Simulation summary

Task: estimate the transition-state theory on optB88-vdW//r2SCAN+rVV10 result for the reaction Ru(PhEt)(Et-chd) → Ru(PhEt)* + Et-chd* (Ru(PhEt)(Et-chd) = (1-ethyl-1,4-cyclohexadiene)(ethylbenzene)ruthenium) at a full inhibitor layer of bis(dimethylamino)dimethylsilane (bound by SiMe2(NMe2)2 → SiC4H12N* + C2H6N*; 1.1 per nm²) on bare TiN(100) (1.78 nm² cell, gas at 10 Pa) (remark: not checked against measurements; a by-product's leaving isn't counted; a spectator ligand has slipped on or left its metal; a structure isn't fully relaxed; from a constrained structure, not a true saddle; its electronic state is in doubt; with estimated vibrations).
Answer: log10(r<sub>net</sub> / s⁻¹) per site at 150 °C, competing reactions neglected -21.6, log10(r<sub>net</sub> / s⁻¹) per site at 250 °C, competing reactions neglected -17.7 and log10(r<sub>net</sub> / s⁻¹) per site at 350 °C, competing reactions neglected -15.1